Crystal; Method; Remark; E_elec(products) − E_elec(reactants) [eV]; Gibbs free energy change at 200 °C for gaseous reactants and products each at 1 bar [eV]; Gibbs free energy change at 300 °C for gaseous reactants and products each at 1 bar [eV]; Gibbs free energy change at 400 °C for gaseous reactants and products each at 1 bar [eV]
reaction 3 MoO2I2(g) + 4 CO(g) → Mo(s) + 2 MoOI3(g) + 4 CO2(g); rev-vdW-DF2; this method missed its lab check, putting depositions too far uphill; -2.83; -1.63; -1.44; -1.26
Ru(CH2CHCHCH2)(CO)3(g) + 4 HCOOH(g) → Ru(s) + 11 CO(g) + 7 H2(g); optB88-vdW//rev-vdW-DF2; this method missed its lab check, putting depositions too far uphill; 11.41; 0.89; -0.89; -2.69
RhF6(g) + 3 CH3CH2OH(g) → Rh(s) + 3 CH3CHO(g) + 6 HF(g); r2SCAN+rVV10//rev-vdW-DF2; this method missed its lab check, putting depositions too far uphill; -4.22; -8.15; -8.87; -9.61
reaction Ir(C2H4)2Cp(g) + 1/4 CH3OH(g) → Ir(s) + CpH(g) + 2 C2H4(g) + 1/4 CO(g); optB88-vdW//rev-vdW-DF2; this method missed its lab check, putting depositions too far uphill; 0.22; -1.44; -1.76; -2.07